Computed values

Crystal  System  Theory  Remark  Shift of the vacuum level by the adsorbate (relative to the adsorbate-free surface) [eV]
H-covered Si(100)-p(2×1) with all dimers doubly occupied (one H per dimer Si)  adsorbed product of the step Si-H* + AlEt3 → Si-AlEt2* + C2H6, adsorption density 0.85 nm⁻²  r2SCAN on r2SCAN+rVV10 geometries  the product may have lower forms  -0.28
amorphous SiO2 after drying, with 1.4 free OH/nm² and exposed, strained Si centers  reacted EtSH (split into C2H5S (on Si) and H (on O)), adsorption density 0.69 nm⁻²  r2SCAN on r2SCAN+rVV10 geometries  one small patch, and a learned potential made the glass; the surface is metastable, as it has a lower form; other products may be lower  0.15